When the (010) face of Cu3ZnTe4 (Cm) is calculated with r2SCAN+rVV10, the surface energy per unit area is 0.5 J m⁻². We ran r2SCAN+rVV10 on TlOsO3 (R-3) and found that its net magnetization per magnetic atom after relaxation of the spin directions is 0.00 μB. When the (310) face of Cs3Au3Bi2 (Cmcm) is calculated with r²SCAN, the surface energy per unit area is 0.2 J m⁻². We ran r2SCAN+rVV10 on Ag2ZnPtS4 (P3m1) and found that its density is 6.43 g/cm3, its formation energy with respect to competing phases is 114 meV atom⁻¹ and its atomization energy per atom is 3.64 eV per atom. When CuZnNiO3 (C2) is calculated with r2SCAN+U, the calculated direct gap Eg^dir is 1.08 eV. When Nb9O14 (P4mm) is calculated with r²SCAN, the density is 6.12 g/cm3, the atomization energy per atom is 6.66 eV per atom and the electronic density of states at the Fermi level N(EF) is 0.212 per eV per atom. As measured, ZrO2 (amorphous) has a mean surface energy of 0.7 J/m² (surface enthalpy, derived from calorimetric data). When the (101) face of anatase-type ZrO2 (I41/amd) is calculated with r²SCAN, the surface energy per unit area is 1.0 J m⁻². When Ca2NiCoN2 (P42/mnm) is calculated with r²SCAN, the bulk elastic modulus is 113 GPa.